Simulation summary

[DFT (r2SCAN)] Ba₇BrClF₁₂ (P6̄, no. 174): electron effective mass = 0.65 m_e
[r2SCAN+U] MnV₂O₆ (C2/m, no. 12): effective density of valence states at 300 K = 5e+20 per cm³, distance to the next valence band of its spin = 0.55 eV, distance to the valence top of the other spin = 1.47 eV
[DFT (r2SCAN)] Yb₂WO₆ (P2/c, no. 13): magnetic moment = 0.22 μB/atom
[r2SCAN+SOC] K₂PbSnTe₄ (I4̄2m, no. 121): valence spin splitting = 2 meV, conduction spin splitting = 71 meV
[DFT (r2SCAN)] Ca4Au (Fdd2): mean Bader charge (Ca) = 0.76 e, mean Bader charge (Au) = -3.06 e
[DFT (r2SCAN)] CuAuGa (I4mm): mean Bader charge (Cu) = 0.17 e, mean Bader charge (Au) = -0.70 e, mean Bader charge (Ga) = 0.53 e
[r2SCAN shifted to the HSE06 gap] La₂TiVS₆ (P2₁/c, no. 14): calculated onset above band gap = 0.18 eV, onset of direct absorption at 10 per μm = 1.48 eV, efficiency of an ideal solar cell 0.5 μm thick by direct absorption = 26.9 %
[DFT (r2SCAN)] Sc4MgNi5 (P4/mmm) (remark: metallic, and in good metals electrons carry most of the heat): bulk over shear modulus = 2.25, longitudinal sound speed = 5.69 km/s, transverse sound speed = 3.01 km/s, mean sound speed = 3.36 km/s, Debye temperature = 404 K, minimum lattice thermal conductivity = 1.1 W/(m K)
[DFT (r2SCAN)] LaPtGaSi (Cmcm, no. 63): electrons per atom (filled shells, Ga 4s) = 1.1, band centre from the Fermi level (filled shells, Ga 4s) = -6.46 eV, electrons per atom (filled shells, Ga 4p) = 2.2, band centre from the Fermi level (filled shells, Ga 4p) = -2.21 eV, electrons per atom (filled shells, Si 3p) = 2.7, band centre from the Fermi level (filled shells, Si 3p) = -3.89 eV
[DFT (r2SCAN)] Ni5Cu4 (I4/mmm): resistivity times mean free path along worst axis = 8.15 ×10⁻¹⁶ Ω m², spin polarisation of current = 63 %
[DFT (r2SCAN)] BaAg₃ (Pnma, no. 62): mean Bader charge (Ba) = 1.25 e, mean Bader charge (Ag) = -0.42 e
[DFT (r2SCAN)] Ag14SnGe (Amm2): electrons per atom (filled shells, Ag 4d) = 9.9, band centre from the Fermi level (filled shells, Ag 4d) = -4.82 eV, electrons per atom (filled shells, Sn 5s) = 1.6, band centre from the Fermi level (filled shells, Sn 5s) = -7.49 eV, electrons per atom (filled shells, Sn 5p) = 3.0, band centre from the Fermi level (filled shells, Sn 5p) = -3.76 eV